Simulation summary

Formula; System; Functional; Remark; Desorption energy of the etching product [eV]
α-AlF3(01-12) with one added AlF3 unit; reaction Al(NH2)2* + F* → AlF(NH2)2(g) at the added Al atom (originally bonded to 5 F), 1.92 nm² cell; HSE06-D3(BJ)//r²SCAN+rVV10; not checked against measurements; 4.38